DFT results

compound  system  method  remark  result
α-cristobalite SiO2(101) with 4.9 single silanols per nm²  band of the Mo-N stretch of N bonded to two C and Mo (3 modes per cell) at the reacting site before the step O-Mo(NMe2)3* → O-MoH(NMe2)2* + MeN=CH2 (earlier: Mo(NMe2)4 binds at O-H and loses NMe2 as HNMe2), 1.6 nm² cell  r2SCAN+rVV10  -  average bond length for the stretching mode 1.935 Å; bond-parallel Cartesian force constant k∥ between the two bonded atoms 18.3 eV/Å²
Si(100)-(2×1) surface made up of H–Si–Si–NH2 dimers with all NH2 groups on one side of the row  band of the symmetric N-H stretch of NH2 bonded to Si (2 modes per cell) at the reacting site before the step N-H* + Hf(NEtMe)4 → N-Hf(NEtMe)3* + HNEtMe, computational cell 1.2 nm² in area  rev-vdW-DF2  -  average bond length for the stretching mode 1.024 Å
β-phase Si3N4 (0001) surface with areal densities of 6.0 NH2/nm² and 6.0 NH/nm²  band of the symmetric C-H stretch of CH3 bonded to O (2 modes per cell) at the reacting site after the step N-H* + SiPh(OMe)3 → N-SiPh(OMe)2* + MeOH, computational cell 1.5 nm² in area  r2SCAN+rVV10  the product may have lower forms  average bond length for the stretching mode 1.096 Å; bond-parallel Cartesian force constant k∥ between the two bonded atoms 29.0 eV/Å²